Computed values

According to transition-state theory on HSE06-D3(BJ)//r2SCAN+rVV10, the reaction Ru(dmpd)* + H2 → RuH* + Hdmpd on amorphous WO3 with 4.1 OH per nm² (a model of tungsten's native oxide), carrying the product of O-H* + Ru(dmpd)2 → O-Ru(dmpd)* + Hdmpd (at a gas pressure of 10 Pa, in a 1.46 nm² simulation cell) (remark: not checked against measurements; one patch of a glass that a learned potential made; the precursor's own reaction is doubtful) has an Arrhenius activation energy of the reaction from the adsorbed state at 250 °C of 0.38 eV, a log10 k<sub>fwd</sub> (k<sub>fwd</sub> in s⁻¹, adsorbed reactant) at 250 °C of 9.1, a lg(k<sub>rev</sub>/s⁻¹), T = 250 °C of 11.6 and a log10 of the one-way (forward) rate per site in s⁻¹ at 250 °C, with no reverse reaction of 3.3.
According to transition-state theory on HSE06-D3(BJ)//r2SCAN+rVV10, the reaction O-H* + AlHMe2 → O-AlHMe* + CH4 (AlHMe2 = hydridodimethylaluminium) at a full inhibitor layer of (dimethylamino)trimethylsilane (bound by SiMe3(NMe2) + H* → SiC3H9* + C2H7N; 2.8 per nm²) on amorphous SiO2 with 4.1 OH per nm² (1.45 nm² cell, gas at 10 Pa) (remark: not checked against measurements; one patch of a glass that a learned potential made; the slab has a lower form; with estimated vibrations) has an Arrhenius activation energy of the reaction from the adsorbed state at 250 °C of 0.90 eV, a log10 k<sub>fwd</sub> (k<sub>fwd</sub> in s⁻¹, adsorbed reactant) at 250 °C of 4.6, a lg(k<sub>rev</sub>/s⁻¹), T = 250 °C of -8.3 and a log10 of the reactive uptake coefficient at 250 °C of -8.6.
At the transition-state theory on r2SCAN+rVV10 level, the reaction Ru(EtCp)2 → C14H17Ru* + H* (by C-H scission; Ru(EtCp)2 = bis(ethylcyclopentadienyl)ruthenium) at a full inhibitor layer of butylsilane (bound by SiH3(nBu) → SiC4H11* + ½ H2; 6.1 per nm²), less one molecule per cell, on bare Cu(111) slab (at a gas pressure of 10 Pa, in a 1.48 nm² simulation cell) (remark: not checked against measurements; an unconfirmed saddle; with estimated vibrations) shows an Arrhenius activation energy of the reaction from the adsorbed state at 250 °C of 2.58 eV, a log10 of the frequency factor for reaction of the adsorbed molecule in s⁻¹ at 250 °C of 13.9, a log10 k<sub>fwd</sub> (k<sub>fwd</sub> in s⁻¹, adsorbed reactant) at 250 °C of -11.0 and a log10 of the reactive uptake coefficient at 250 °C of -22.1.
According to transition-state theory on rev-vdW-DF2//r2SCAN+rVV10, the reaction Mo(MeCp)(CO)2(NO) → O* + C8H7MoNO2* (Mo(MeCp)(CO)2(NO) = dicarbonyl(methylcyclopentadienyl)(nitrosyl)molybdenum) at a full inhibitor layer of butanethiol (bound by BuSH → C4H9S* + ½ H2; 6.1 per nm²) on bare W(110) slab (at a gas pressure of 10 Pa, in a 1.48 nm² simulation cell) (remark: not checked against measurements; a structure isn't fully relaxed; from a constrained structure, not a true saddle; the inhibitors move aside, over an unknown barrier; with estimated vibrations) has an Arrhenius activation energy of the reaction from the adsorbed state at 250 °C of 5.17 eV, a log10 k<sub>fwd</sub> (k<sub>fwd</sub> in s⁻¹, adsorbed reactant) at 250 °C of -40.9 and a log10 of the reactive uptake coefficient at 250 °C of -56.2.
According to transition-state theory on r2SCAN+rVV10, the reaction C5H7O2* + H2O → Hacac + OH* at a full inhibitor layer of acetylacetone (enol) (bound by Hacac → C5H7O2* + ½ H2; 2.4 per nm²) on bare Pt(111) slab (at a gas pressure of 10 Pa, in a 1.67 nm² simulation cell) (remark: this method missed its lab check on layers' densities and losses; a higher saddle may lie on the way) has an Arrhenius activation energy of the reaction from the adsorbed state at 250 °C of 1.41 eV, a log10 of the frequency factor for reaction of the adsorbed molecule in s⁻¹ at 250 °C of 12.2, a log10 k<sub>fwd</sub> (k<sub>fwd</sub> in s⁻¹, adsorbed reactant) at 250 °C of -1.4 and a log10 of the reactive uptake coefficient at 250 °C of -13.4.
According to transition-state theory on optB88-vdW//r2SCAN+rVV10, the reaction Mo(NtBu)2(NMe2)* + H2 → MoH(NtBu)(NHtBu)(NMe2)* on a-HfO<sub>2</sub> with chemisorbed Mo(NtBu)2(NMe2) (OH: 6.7 nm⁻², bound through O, formed from Mo(NtBu)2(NMe2)2 + O-H* with HNMe2 released) (at a gas pressure of 10 Pa, in a 2.39 nm² simulation cell) (remark: not checked against measurements; one patch of a glass that a learned potential made; other bonds change too; the reference surface relaxed to a lower form; with estimated vibrations) has an Arrhenius activation energy of the reaction from the adsorbed state at 250 °C of 1.38 eV, a log10 k<sub>fwd</sub> (k<sub>fwd</sub> in s⁻¹, adsorbed reactant) at 250 °C of -3.1, a lg(k<sub>rev</sub>/s⁻¹), T = 250 °C of 2.5 and a log10 of the one-way (forward) rate per site in s⁻¹ at 250 °C, with no reverse reaction of -10.5.
At the transition-state theory on optB88-vdW//r2SCAN+rVV10 level, the reaction MoCl5 → MoCl4* + Cl* at a full inhibitor layer of phenylphosphonic acid (bound by PhPO3H2 → PC6H6O3* + ½ H2; 4.5 per nm²), less one molecule per cell, on bare TiN(100) (1.78 nm² cell, gas at 10 Pa) (remark: not checked against measurements; each molecule is taken to wait as the bound ion; from a constrained structure, not a true saddle; the adsorbed precursor is ionized, so this holds only at about one per cell; the top may be a constrained point on the way into the layer; with estimated vibrations) shows an Arrhenius activation energy of the reaction from the adsorbed state at 400 °C of 0.74 eV, a log10 k<sub>fwd</sub> (k<sub>fwd</sub> in s⁻¹, adsorbed reactant) at 400 °C of 6.7 and a log10 of the one-way (forward) rate per site in s⁻¹ at 400 °C, with no reverse reaction of 4.1.
According to transition-state theory on optB88-vdW//r2SCAN+rVV10, the reaction Mn(EtCp)2 → C14H17Mn* + H* (by C-H scission; Mn(EtCp)2 = bis(ethylcyclopentadienyl)manganese) on bare Ru(0001) (1.01 nm² cell, gas at 10 Pa) (remark: r2SCAN+rVV10 missed its lab check on sticking probabilities; crowded by its periodic images; the adsorbed molecule has a nearly broken bond) has an Arrhenius activation energy of the reaction from the adsorbed state at 250 °C of 0.23 eV and a log10 k<sub>fwd</sub> (k<sub>fwd</sub> in s⁻¹, adsorbed reactant) at 250 °C of 10.8.
According to transition-state theory on optB88-vdW//r2SCAN+rVV10, the reaction MoO(OH)(acac)2* + H2 → MoHO(OH)(acac)* + Hacac on AlN(0001), with NH2 on three in four of the top Al atoms and NH3 on the rest, carrying the product of N-H* + MoO2(acac)2 → N-MoO(OH)(acac)2* (at a gas pressure of 10 Pa, in a 1.00 nm² simulation cell) (remark: not checked against measurements; an unconfirmed saddle; the adsorbed and transition states count from slightly different forms of the surface; the polar slab has an unscreened field; the precursor's own reaction is doubtful; the saddle covers only part of the step; with estimated vibrations) has an Arrhenius activation energy of the reaction from the adsorbed state at 250 °C of 1.05 eV and a log10 k<sub>fwd</sub> (k<sub>fwd</sub> in s⁻¹, adsorbed reactant) at 250 °C of 2.2.
At the transition-state theory on r2SCAN+rVV10 level, the reaction Mo(C6H6)2 → Mo(C6H6)* + C6H6* on bare cubic TaN(100), distorted (1.54 nm² cell, gas at 10 Pa) (remark: this method missed its lab check on sticking probabilities; a lower, reacted state exists; a structure isn't fully relaxed; from a constrained structure, not a true saddle; the ideal slab's distortion is peculiar to this cell; with estimated vibrations) shows an Arrhenius activation energy of the reaction from the adsorbed state at 250 °C of 0.11 eV, a log10 of the frequency factor for reaction of the adsorbed molecule in s⁻¹ at 250 °C of 11.9, a log10 k<sub>fwd</sub> (k<sub>fwd</sub> in s⁻¹, adsorbed reactant) at 250 °C of 10.8 and a log10 of the reactive uptake coefficient at 250 °C of 0.0.
According to transition-state theory on HSE06-D3(BJ)//r2SCAN+rVV10, the reaction N-H* + HfCl4 → N-HfCl3* + HCl at a full inhibitor layer of butanethiol (bound by BuSH + NH2* → C4H9S* + NH3; 3.4 per nm²), less one molecule per cell, on dimerized Si(100)-(2×1) slab bearing one NH<sub>2</sub> per dimer along one side of the row and one H per dimer along the other (at a gas pressure of 10 Pa, in a 1.18 nm² simulation cell) (remark: not checked against measurements; from a constrained structure, not a true saddle; with estimated vibrations) has an Arrhenius activation energy of the reaction from the adsorbed state at 250 °C of 1.52 eV, a log10 k<sub>fwd</sub> (k<sub>fwd</sub> in s⁻¹, adsorbed reactant) at 250 °C of -0.4, a lg(k<sub>rev</sub>/s⁻¹), T = 250 °C of 10.5 and a log10 of the reactive uptake coefficient at 250 °C of -3.1.
At the transition-state theory on rev-vdW-DF2//r2SCAN+rVV10 level, the reaction [C2H5O]* + Hf(NMe2)4 → NMe2* + [C2H5O]Hf(NMe2)3 (Hf(NMe2)4 = tetrakis(dimethylamido)hafnium) at a full inhibitor layer of ethanol (bound by EtOH → C2H5O* + H*; 5.1 per nm²) on bare C54-TiSi2(001) (1.57 nm² cell, gas at 10 Pa) (remark: not checked against measurements; a surface atom is drawn up, over an unknown barrier; from a constrained structure, not a true saddle; includes a rearrangement of the surface; the slab has a lower form; the top may be a constrained point on the way into the layer; with estimated vibrations) shows an Arrhenius activation energy of the reaction from the adsorbed state at 250 °C of 1.03 eV, a log10 k<sub>fwd</sub> (k<sub>fwd</sub> in s⁻¹, adsorbed reactant) at 250 °C of -1.8 and a log10 of the reactive uptake coefficient at 250 °C of -17.1.